{"compound": "CuAu-ordered GaAlAs2", "system": "nitrogen interstitial defect (N_i), ordered phase of the alloy", "method": "DD-RSH-CAM", "remark": "a lower state may be missing; this method missed its lab check on levels", "no-phonon line energy for hole trapping by the defect in charge state -1 [eV]": 1.03, "E_rel (h⁺ capture at q = -1) [eV]": 0.48, "⟨ħω⟩ (h⁺ capture, initial q = -1) [meV]": 36, "lower-bound Huang-Rhys factor for capture of a hole by the defect with charge -1": 13.3, "classical barrier height Eb for nonradiative h⁺ capture at q = -1 [eV]": 0.16, "luminescence band maximum for radiative capture of a hole by the defect with charge -1 [eV]": 0.55}
{"compound": "GeSi3", "space_group": "P-4m2", "system": "Ni on Ge's site, an ordered alloy", "method": "DFT-HSE06", "remark": "this method missed its lab check on levels", "no-phonon line energy for hole trapping by the defect in charge state -1 [eV]": 0.62, "E_rel (h⁺ capture at q = -1) [eV]": 0.16, "⟨ħω⟩ (h⁺ capture, initial q = -1) [meV]": 31, "lower-bound Huang-Rhys factor for capture of a hole by the defect with charge -1": 5.2, "classical barrier height Eb for nonradiative h⁺ capture at q = -1 [eV]": 0.33, "luminescence band maximum for radiative capture of a hole by the defect with charge -1 [eV]": 0.46}
{"compound": "orthorhombic Ta3N5", "system": "tungsten interstitial defect (W_i)", "method": "r2SCAN with HSE06 band edges", "remark": "a lower state may be missing; an unsure finite-size correction", "no-phonon line energy for hole trapping by the defect in charge state +4 [eV]": 1.15, "E_rel (h⁺ capture at q = +4) [eV]": 0.39, "⟨ħω⟩ (h⁺ capture, initial q = +4) [meV]": 63, "lower-bound Huang-Rhys factor for capture of a hole by the defect with charge +4": 6.2, "classical barrier height Eb for nonradiative h⁺ capture at q = +4 [eV]": 0.37, "photoluminescence linewidth at 300 K for recombination of a valence-band hole with the defect in charge state +4 [eV]": 0.40}
{"compound": "wurtzite BeO", "system": "zinc on the beryllium site (Zn_Be)", "method": "r2SCAN with HSE06 band edges", "no-phonon line energy for hole trapping by the defect in charge state -2 [eV]": 8.37, "E_rel (h⁺ capture at q = -2) [eV]": 1.86, "⟨ħω⟩ (h⁺ capture, initial q = -2) [meV]": 84, "lower-bound Huang-Rhys factor for capture of a hole by the defect with charge -2": 22.1, "classical barrier height Eb for nonradiative h⁺ capture at q = -2 [eV]": 5.71, "photoluminescence linewidth at 300 K for recombination of a valence-band hole with the defect in charge state -2 [eV]": 0.97}
{"compound": "B-Ta2O5", "space_group": "C2/c", "system": "Sc on Ta's site", "method": "DD-RSH-CAM", "zero-phonon transition energy for electron capture by the q = -1 defect [eV]": 3.59, "lattice relaxation energy for electron capture by the -1 charge state [eV]": 1.85, "average phonon energy for electron capture in charge state -1 [meV]": 53, "lower-bound estimate of the Huang–Rhys parameter S for electron trapping in charge state -1": 34.7, "classical barrier for electron capture by multiphonon emission at a center of charge -1 [eV]": 0.41, "free-to-bound emission peak (radiative electron capture, initial q = -1) [eV]": 1.74}
{"compound": "h-BN", "system": "chromium on the boron site (Cr_B)", "method": "DD-RSH-CAM", "remark": "this method missed its lab check on levels", "zero-phonon transition energy for electron capture by the q = +1 defect [eV]": 4.84, "lattice relaxation energy for electron capture by the +1 charge state [eV]": 0.81, "average phonon energy for electron capture in charge state +1 [meV]": 114, "lower-bound estimate of the Huang–Rhys parameter S for electron trapping in charge state +1": 7.1, "classical barrier for electron capture by multiphonon emission at a center of charge +1 [eV]": 5.03, "free-to-bound emission peak (radiative electron capture, initial q = +1) [eV]": 4.03}
{"compound": "4H-SiC", "system": "silver on the carbon site (Ag_C), 2b site, CN = 4 (Si), d_avg = 1.88 Å", "method": "DD-RSH-CAM", "remark": "a lower state may be missing", "no-phonon line energy for hole trapping by the defect in charge state +1 [eV]": 1.81, "E_rel (h⁺ capture at q = +1) [eV]": 0.24, "⟨ħω⟩ (h⁺ capture, initial q = +1) [meV]": 73, "classical barrier height Eb for nonradiative h⁺ capture at q = +1 [eV]": 2.50, "luminescence band maximum for radiative capture of a hole by the defect with charge +1 [eV]": 1.56, "photoluminescence linewidth at 300 K for recombination of a valence-band hole with the defect in charge state +1 [eV]": 0.33}
{"compound": "cubic SrTiO3", "space_group": "Pm-3m", "system": "Ru on Ti's site", "method": "DFT-HSE06", "no-phonon line energy for hole trapping by the defect in charge state 0 [eV]": 1.95, "E_rel (h⁺ capture at q = 0) [eV]": 0.85, "⟨ħω⟩ (h⁺ capture, initial q = 0) [meV]": 85, "lower-bound Huang-Rhys factor for capture of a hole by the defect with charge 0": 10.0, "classical barrier height Eb for nonradiative h⁺ capture at q = 0 [eV]": 0.36, "luminescence band maximum for radiative capture of a hole by the defect with charge 0 [eV]": 1.10}
{"compound": "cubic Y2O3", "space_group": "Ia-3, #206", "system": "nitrogen on the oxygen site (N_O)", "method": "DD-RSH-CAM", "remark": "this method missed its lab check on levels", "no-phonon line energy for hole trapping by the defect in charge state -1 [eV]": 3.66, "E_rel (h⁺ capture at q = -1) [eV]": 1.18, "⟨ħω⟩ (h⁺ capture, initial q = -1) [meV]": 54, "lower-bound Huang-Rhys factor for capture of a hole by the defect with charge -1": 22.0, "classical barrier height Eb for nonradiative h⁺ capture at q = -1 [eV]": 1.31, "luminescence band maximum for radiative capture of a hole by the defect with charge -1 [eV]": 2.49}
{"compound": "α-Si3N4", "space_group": "P31c", "system": "interstitial Ag", "method": "DD-RSH-CAM", "remark": "a lower state may be missing; a charge may not be stable; this method missed its lab check on levels", "no-phonon line energy for hole trapping by the defect in charge state 0 [eV]": 5.70, "E_rel (h⁺ capture at q = 0) [eV]": 0.80, "⟨ħω⟩ (h⁺ capture, initial q = 0) [meV]": 76, "lower-bound Huang-Rhys factor for capture of a hole by the defect with charge 0": 10.5, "classical barrier height Eb for nonradiative h⁺ capture at q = 0 [eV]": 7.49, "luminescence band maximum for radiative capture of a hole by the defect with charge 0 [eV]": 4.90}
{"compound": "zincblende BP", "system": "ruthenium interstitial defect (Ru_i)", "method": "r2SCAN with HSE06 band edges", "remark": "a lower state may be missing", "zero-phonon transition energy for electron capture by the q = +1 defect [eV]": 1.18, "lattice relaxation energy for electron capture by the +1 charge state [eV]": 0.24, "average phonon energy for electron capture in charge state +1 [meV]": 46, "lower-bound estimate of the Huang–Rhys parameter S for electron trapping in charge state +1": 5.3, "classical barrier for electron capture by multiphonon emission at a center of charge +1 [eV]": 0.91, "spectral width of the emission at T = 300 K (e⁻ capture, initial q = +1) [eV]": 0.29}
{"compound": "ceria (CeO2)", "space_group": "Fm-3m", "system": "Ti on Ce's site", "method": "DD-RSH-CAM", "remark": "this method missed its lab check on levels", "zero-phonon transition energy for electron capture by the q = +3 defect [eV]": 3.47, "lattice relaxation energy for electron capture by the +3 charge state [eV]": 1.29, "average phonon energy for electron capture in charge state +3 [meV]": 100, "lower-bound estimate of the Huang–Rhys parameter S for electron trapping in charge state +3": 12.9, "classical barrier for electron capture by multiphonon emission at a center of charge +3 [eV]": 0.93, "free-to-bound emission peak (radiative electron capture, initial q = +3) [eV]": 2.18}
{"compound": "alpha-quartz SiO2", "space_group": "P3221", "system": "interstitial K", "method": "DD-RSH-CAM", "remark": "a lower state may be missing; this method missed its lab check on levels", "no-phonon line energy for hole trapping by the defect in charge state 0 [eV]": 10.02, "E_rel (h⁺ capture at q = 0) [eV]": 3.30, "⟨ħω⟩ (h⁺ capture, initial q = 0) [meV]": 71, "lower-bound Huang-Rhys factor for capture of a hole by the defect with charge 0": 46.4, "classical barrier height Eb for nonradiative h⁺ capture at q = 0 [eV]": 3.41, "luminescence band maximum for radiative capture of a hole by the defect with charge 0 [eV]": 6.72}
{"compound": "orthorhombic HfZrO4", "space_group": "Cmmm, #65", "system": "arsenic interstitial defect (As_i)", "method": "r2SCAN with HSE06 band edges", "remark": "a lower state may be missing", "no-phonon line energy for hole trapping by the defect in charge state -1 [eV]": 2.96, "E_rel (h⁺ capture at q = -1) [eV]": 1.05, "⟨ħω⟩ (h⁺ capture, initial q = -1) [meV]": 51, "lower-bound Huang-Rhys factor for capture of a hole by the defect with charge -1": 20.5, "classical barrier height Eb for nonradiative h⁺ capture at q = -1 [eV]": 0.86, "photoluminescence linewidth at 300 K for recombination of a valence-band hole with the defect in charge state -1 [eV]": 0.63}
{"compound": "ferroelectric orthorhombic ZrO2", "system": "palladium interstitial defect (Pd_i)", "method": "DD-RSH-CAM", "remark": "a lower state may be missing; this method missed its lab check on levels", "zero-phonon transition energy for electron capture by the q = +2 defect [eV]": 3.40, "lattice relaxation energy for electron capture by the +2 charge state [eV]": 1.42, "average phonon energy for electron capture in charge state +2 [meV]": 76, "lower-bound estimate of the Huang–Rhys parameter S for electron trapping in charge state +2": 18.6, "classical barrier for electron capture by multiphonon emission at a center of charge +2 [eV]": 0.69, "free-to-bound emission peak (radiative electron capture, initial q = +2) [eV]": 1.98}
{"compound": "alpha-AlF3", "space_group": "R-3c, #167", "system": "tungsten interstitial defect (W_i)", "method": "DD-RSH-CAM", "remark": "a lower state may be missing; this method missed its lab check on levels", "zero-phonon transition energy for electron capture by the q = +3 defect [eV]": 7.90, "lattice relaxation energy for electron capture by the +3 charge state [eV]": 2.88, "average phonon energy for electron capture in charge state +3 [meV]": 49, "lower-bound estimate of the Huang–Rhys parameter S for electron trapping in charge state +3": 58.4, "classical barrier for electron capture by multiphonon emission at a center of charge +3 [eV]": 2.19, "free-to-bound emission peak (radiative electron capture, initial q = +3) [eV]": 5.02}